Computed values

Calculations on substitutional Se on the P site at the In-core 30° Shockley partial in InP (space group F$\bar{4}$3m, No. 216) (Burgers vector 1/6⟨112⟩, line along ⟨110⟩, glide plane (111), core structure: glide set, with its core atoms paired along the line, one defect per 16.7 Å of line) with DFT (r2SCAN) (remark: this method missed its lab check in Si; includes the potential of a charged line, which depends on the cell) yield a binding energy to the dislocation (positive = attractive) at a Fermi level 0.56 eV above the VBM of 0.29 eV and a binding energy to the dislocation (positive = attractive) at a Fermi level 1.01 eV above the VBM of 0.29 eV.